Simulation summary

Within transition-state theory on HSE06-D3(BJ)//r2SCAN+rVV10 with a CCSD(T) cluster correction, the etch step (*O)3SiF + NH3(g) → (*O)2SiF(NH2) + *OH (NH3 breaking the Si-O back bond) on OH-functionalized amorphous SiO2 at 4.1 OH/nm² (Si site with initial bond lengths Si-F 1.58 Å and Si-O 1.60, 1.61, 1.63 Å, breaking the 1.61 Å bond, 1.45 nm² cell) (remark: r2SCAN+rVV10 missed its lab check on barriers; a higher saddle may lie on the way; one patch of a glass that a learned potential made; one site of one small amorphous model; the reference surface relaxed to a lower form; the surface is metastable, as it has a lower form) is found to have a common logarithm of the rate in s⁻¹ per empty site for crossing the barrier from the gas at 1 Torr and 25 °C of -8.8, a common logarithm of the rate in s⁻¹ per empty site for crossing the barrier from the gas at 1 Torr and 250 °C of -4.3, a common logarithm of the rate in s⁻¹ per empty site for crossing the barrier from the gas at 1 Torr and 600 °C of -1.9, a common logarithm of the rate coefficient in s⁻¹ for crossing the barrier from the adsorbed state at 25 °C of -8.1, a common logarithm of the rate coefficient in s⁻¹ for crossing the barrier from the adsorbed state at 250 °C of 0.4 and a common logarithm of the rate coefficient in s⁻¹ for crossing the barrier from the adsorbed state at 600 °C of 4.9.

polar orthorhombic (Pca21) HfO2 with Al on 6.25% of the cation sites, Y on 6.25% of the cation sites and compensating vacancies on 3.12% of the O sites (stress-free, one quasi-random Hf28Al2Y2O62 cell) was studied in r2SCAN+rVV10 (remark: the polar phase is strongly distorted), where its average low-frequency dielectric constant at constant strain equals 26.6, its clamped static relative permittivity along a (long axis) equals 19.1, its εb at fixed strain (static) equals 27.8 and its static dielectric constant along the polar c axis at fixed strain equals 32.8.